Calculated properties

## antipolar orthorhombic (Pbca) ZrO2 with K on 6.25% of the cation sites and compensating vacancies on 4.69% of the O sites, stress-free, one quasi-random Zr30K2O61 cell
r2SCAN+rVV10 results
remark: not checked against measurements
calculated band gap (counting any defect levels): 4.07 eV

## fourth transition state in the aqueous cleavage of the Si-N bond of Si(OH)3-NHSiH3 (a cluster model of silicon nitride) by F⁻, 6 further explicit waters, etchant at 1 mol/L, associative path; at this point: Si-N breaks
ωB97M-V/SMD//B3LYP-D4 results
Wiberg bond order between the central Si and the leaving N: 0.22
partial charge on the central Si from IAO population analysis: 1.87 e
intrinsic atomic orbital (IAO) charge of the departing nitrogen: -0.96 e

## wurtzite AlN (space group P63mc), C on N's site next to Ti on Al's site, charge +1, spin 1/2, about C3v symmetry, nucleus: N with 4 Al at 1.89 to 1.93 Å, 5.04 Å from the atom with the most spin
DFT-HSE06 results
¹⁴N HFC principal value Aii (lowest in magnitude): -0.03 MHz
principal component of A(¹⁴N) with the second-largest magnitude: -0.03 MHz
largest-magnitude principal component of the nitrogen-14 hyperfine interaction: 0.93 MHz
core-polarization contribution to the ¹⁴N isotropic hyperfine coupling constant: -0.26 MHz

## RuAl (space group Pm-3m), vacancy-mediated migration of zirconium, starting from Zr on Ru's site and a vacancy of Ru, whose lowest pair has Zr moved to Al's site, rich limits set by the pure elements or spontaneous vacancies, ignoring other compounds
PBEsol on r2SCAN geometries results
remark: the same calculation in r2SCAN missed its lab check; an upper bound; diffusion in real samples may be far faster
Q with thermal equilibrium vacancies (Ru-rich limit): 3.97 eV
Q with thermal equilibrium vacancies (Al-rich limit): 2.72 eV

## reaction Rh(acac)(CO)₂* → Rh(acac)(CO)* + CO* on Rh(211) precovered with 5.6 CH₃ per nm², 1.78 nm² cell, acac: acetylacetonate
harmonic transition-state theory on RPBE//rev-vdW-DF2 results
remark: may be too fast, as any rise to the separated fragments isn't counted
base-10 logarithm of the reaction probability per incident gas molecule at 300 °C, if not blocked by the layer: -16.9

## polar orthorhombic HfO₂ (space group Pca2_1) with 6.25% of the cations replaced by La and 6.25% by P, stress-free, one quasi-random Hf28La2P2O64 cell, single domain, axis 1 the long one and 3 along the polarization as counted from fluorite
r2SCAN+rVV10 results
remark: not checked against measurements; the polar phase is strongly distorted
elastic stiffness coefficient c44 (Voigt notation): 63 GPa
elastic stiffness coefficient c55 (Voigt notation): 45 GPa
elastic stiffness coefficient c66 (Voigt notation): 79 GPa

## gaseous InCl2(iPr-amd)⁺, doublet, cation of: dichloro(N,N'-diisopropylacetamidinato)indium
ωB97X-D3(BJ) results
zero-point energy: 6.721 eV

## HfZrO₄ (space group Pc), N_{O}–Y_{Zr} pair, polar orthorhombic phase, Hf and Zr in alternate (001) planes, charge +3, spin 1/2, on the O site with 1 Hf and 2 Zr at a mean 2.11 Å, about C1 symmetry, nucleus: Y with 7 O at 2.09 to 2.77 Å and 1 N at 2.35 Å, part of the defect, 2.35 Å from the atom with the most spin
DD-PBE0 on HSE06 geometries results
atomic spin population (Voronoi partitioning): 0.020 electrons

## surface-bound CHCHN on aluminum-terminated NiAl(100)
rev-vdW-DF2 results
d_min(C–Al), adsorbate C to surface Al: 2.02 angstrom
d_min(N–Al), adsorbate N to surface Al: 1.91 angstrom
longest intra-adsorbate C-H bond length: 1.11 angstrom
adsorbate C–C bond length: 1.41 angstrom
intra-adsorbate C–N bond length: 1.35 angstrom

## monoclinic (P21/c) Hf0.5Zr0.5O2 with Gd on 12.5% of the cation sites and F on 6.25% of the anion sites, stress-free, one quasi-random Hf14Zr14Gd4O60F4 cell
DFT-HSE06 results
remark: not checked against measurements
min(apc, bpc, cpc): 5.210 angstrom
intermediate axis length of the pseudocubic unit cell: 5.219 angstrom
largest pseudocubic lattice parameter: 5.367 angstrom

## MgO (space group Fm-3m), N on O's site next to Na on Mg's site, charge +1, spin 1/2, about Cs symmetry, nucleus: O with 6 Mg at 2.09 to 2.17 Å, 2.7 Å from the atom with the most spin, mean of 2 alike
PBEsol on HSE06 geometries results
remark: this charge is never the stable one
isotropic ¹⁷O hyperfine constant A_iso: -2.89 MHz
uniaxial hyperfine constant b of the oxygen-17 nucleus (A∥ = a + 2b): -6.31 MHz
atomic spin population (Voronoi partitioning): 0.038 electrons

## amorphous multicomponent oxide with In, Ga and Zn cations in a mole ratio of 1:2:1, O atom (bonded to 1 In and 2 Ga; 2.95 Å from the defect) at an O vacancy (charge +2; the missing O was bonded to 2 Ga and 1 Zn; nearest metals Ga at 2.5 Å, Zn at 2.7 Å, Ga at 2.7 Å, Ga at 2.9 Å and Ga at 3.1 Å)
DFT-r2SCAN results
remark: not checked against measurements; a learned potential made the glass; without the cell's charged background, about 0.2 eV higher per unit of positive charge; with the core hole its sign may differ
initial-state O 1s core-level binding energy shift relative to the O average in the defect-free film: -0.02 eV
defect-induced initial-state shift in the O 1s binding energy of the same atom: 0.20 eV

## Si₂N₂O, PKA on the Si sublattice, sinoite structure, axes c < b < a, bonded to 3 N and 1 O, 200-atom cell at 0 K, kicked along [-1 -0.34 0.94], 36° from pointing at a bonded neighbour, on a line that passes 0.9 Å from the N atom 3.8 Å ahead
r2SCAN molecular dynamics results
remark: this method missed its lab check in oxides
displacement threshold energy Ed for creating a stable defect of any kind: 31.1 eV
displacement threshold energy Ed for creating a Frenkel pair of any atom: 31.1 eV

## H/Ge(100)-(2×1) (1 ML, one H per dimer atom), C atom (in C2H6Al; bonded to 3 H and Al; one of 2 alike) of the adsorbed product of the step Ge-H* + AlMe3 → Ge-AlMe2* + CH4, coverage 0.78 per nm²
r2SCAN+rVV10 results
remark: the product may have lower forms
d_min(C–H): 1.09 angstrom
largest bond length d(C–H): 1.10 angstrom
length of the C–Al bond: 1.95 angstrom
Δz above the uppermost heavy atom of the adsorbate-free surface: 3.7 angstrom

## α-Ga2O3 (R-3c) with Zr on 3.12% of the Ga sites (1.3×10²¹ cm⁻³), periodic array of neutral dopants, at the undoped r2SCAN lattice, no spin-orbit coupling
LAK on r2SCAN geometries results
remark: the same calculation in HSE06 missed its lab check
calculated band-gap change ΔEg for jellium electron doping of the pure host to the same carrier concentration: -0.014 eV
conductivity effective mass of the undoped host with an equal electron concentration in jellium: 0.438 m_0
unscreened free-carrier plasma energy of the undoped crystal with as many electrons and a uniform neutralising background: 2.02 eV

## single Al adatom on a free-standing pristine 1H-MoTe₂ monolayer
rev-vdW-DF2 on r2SCAN+rVV10 geometries results
remark: the same calculation in r2SCAN+rVV10 missed its lab check; at its deepest site the atom has taken the place of one Mo, which it pushed off
binding energy at the most stable site, relative to the free atom (positive = bound): 1.57 eV

## Ir(111) surface with a (2×2) overlayer of O in fcc hollows at 0.25 ML coverage, band of the C-H stretch of CH bonded to two C, Ir and Pt (mixed with the symmetric C-H stretch of CH3 bonded to Pt; one mode per cell) at the reacting site after the step Pt(MeCp)Me3 → C9H15Pt* + H* (Pt(MeCp)Me3 dissociates at a C-H bond of the ring's methyl), 1.0 nm² cell
r2SCAN+rVV10 results
remark: not checked against measurements; the product may have lower forms
per-cell infrared absorption intensity for light polarized normal to the surface: 3.5 km/mol

## 2H-decorated Si vacancy near the Si₄O₅N₂/Si(001) interface, 1.0 Å into the Si from interface 1
HISS results
remark: one site in one model; includes a wider rearrangement of the stack; not checked against measurements
binding energy against dissociation into 2 free H atoms (positive = bound), with charge 0 conserved: 6.78 eV
energy to remove 2 H atoms to the free-atom limit, Fermi level at the top of the Si valence band: 6.08 eV
binding energy w.r.t. 2 gas-phase H atoms (positive when bound), mid-gap Fermi level of Si: 6.78 eV
Eb relative to 2 isolated H atoms (Eb > 0 if bound), EF at the conduction band minimum of Si: 6.78 eV

## threefold-coordinated Si with back bonds to one Ge, one O and one Si near the interface of HfO₂/SiO₂ on Si-strained Si₀.₅Ge₀.₅(001), 0.7 Å into the Si0.5Ge0.5 from interface 1, the upper (001) face of Si0.5Ge0.5 against SiO2, total charge 0, reaction: Si-H → bare Si + H in a nearby bond
RPBE results
remark: one path at one site in one model; the same calculation in HSE06 missed its lab check
ΔE‡ (forward): 2.91 eV
reverse energy barrier: 0.77 eV
reaction energy ΔEr (EFS − EIS): 2.14 eV

## hafnon (HfSiO₄), Gd_{Si} center
r2SCAN with HSE06 band edges results
remark: a charge may not be stable; the host's gap may be too narrow; the carriers probably lie mostly on the host's atoms; this method missed its lab check; 4f levels left out
double donor level (1+/2+) above Ev: 1.12 eV
double donor level (1+/2+) below Ec: 6.12 eV

## amorphous indium gallium oxide with an atomic In:Ga ratio of 2:1, O atom (bonded to 3 In; 3.87 Å from the defect) at an O vacancy (charge +2; the missing O was bonded to 1 In and 2 Ga; nearest metals Ga at 2.6 Å, In at 2.7 Å, In at 2.9 Å, Ga at 2.9 Å and Ga at 3.5 Å)
HSE06 on r2SCAN geometries results
remark: such values missed their lab check; a learned potential made the glass; includes a lasting rearrangement of the glass
¹⁷O NMR quadrupolar coupling parameter C_Q: 4.53 MHz

## a Si vacancy near the interface of SiO2 on Si0.75Ge0.25(001) strained to Si, 3.5 Å into the Si0.75Ge0.25 from interface 1
HISS results
remark: one site in one model; one charge is only metastable; a nearby site is lower; a lower state of another sort isn't counted; includes a wider rearrangement of the stack; the same calculation in HSE06 missed its lab check
Fermi level position above the Si₀.₇₅Ge₀.₂₅ VBM where the stable charge state changes between +1 and 0: -0.22 eV

## TaN (space group P-62m), Moᵢ center
optB86b-vdW on r2SCAN geometries results
remark: not checked against measurements; may not be converged with the cell's size
Mo defect formation energy (reference: elemental bulk Mo): 9.19 eV

## additional molybdenum atom in the amorphous ZrO₂ matrix, charge 0, mean over cells' lowest sites
PBEsol on r2SCAN geometries results
remark: not checked against measurements; a learned potential made the glass; an electronic state is unsure; this method may prefer other sites
solution energy with respect to elemental bulk Mo: 2.70 eV
solution energy relative to a free Mo atom: -4.42 eV